vdW-DF3-opt2 gives Nb4Fe2NiPtSn4 in I-4, tetragonal an energy of mixing from Nb2FePtSn2 and Nb2FeNiSn2 in the I-42d structure of 6.425 meV/atom.